Compound  Space group  Case  Method  Remark  Result
CSi  No. 216  F substituting for C at the Si core of the Lomer edge dislocation, Burgers vector 1/2⟨110⟩, line along ⟨110⟩, glide plane (001), core structure: 5/7 ring, one defect per 12.3 Å of line  DFT (r2SCAN)  this method missed its lab check in Si; an electronic state is unsure; the crystal between the cell's cores is strongly sheared  dislocation binding energy with the Fermi level at the middle of the band gap, positive if attractive, defect charge +2 in the bulk and +1 at the dislocation core 3.29 eV; defect–dislocation interaction energy at defect charge q = +3, with attraction counted as positive 2.72 eV; defect–dislocation interaction energy at defect charge q = +2, with attraction counted as positive 2.82 eV; defect–dislocation interaction energy at defect charge q = +1, with attraction counted as positive 3.30 eV
AsB  No. 216  substitutional O on the As site at the B-core 30° Shockley partial, Burgers vector 1/6⟨112⟩, line along ⟨110⟩, glide plane (111), core structure: glide set, with its core atoms paired along the line, one defect per 13.5 Å of line  DFT (r2SCAN)  this method missed its lab check in Si; the clean dislocation would itself be charged  defect–dislocation interaction energy at defect charge q = 0, with attraction counted as positive 1.51 eV
Nb  Im-3m  Ar on Nb's site at the 1/2⟨111⟩ edge dislocation, Burgers vector 1/2⟨111⟩, line along ⟨112⟩, glide plane (110), one defect per 8.0 Å of line  RPBE on PBEsol geometries  the same calculation in r2SCAN missed its lab check in other metals  segregation energy to the dislocation, sign chosen so that positive means attraction 1.20 eV
InP  No. 216  substitutional Ga on the P site at the In-core 30° Shockley partial, Burgers vector 1/6⟨112⟩, line along ⟨110⟩, glide plane (111), core structure: glide set, with its core atoms paired along the line, one defect per 16.7 Å of line  HSE06 on r2SCAN geometries  the same calculation in r2SCAN missed its lab check in Si  dislocation binding energy (positive = attractive), EF at 65% of the gap above the VBM, charge 0 at the core and -1 in the bulk 1.32 eV; defect–dislocation interaction energy at defect charge q = 0, with attraction counted as positive 1.42 eV